Task: estimate the r²SCAN result for Zr2CH2 in P-3m1, No. 164.
Answer: energy of formation -0.91 eV per atom

Q: What does r2SCAN+rVV10 give for Bi4Sn3Te4 in R-3m?
A: The energy of formation is -0.17 eV per atom.

Task: estimate the PBE0 result for YAlF6 in Fm-3m.
Answer: energy of formation -4.05 eV per atom

Q: What does r²SCAN give for AlGe3Ir3 in P4_12_12, No. 92?
A: The energy of formation is -0.46 eV per atom.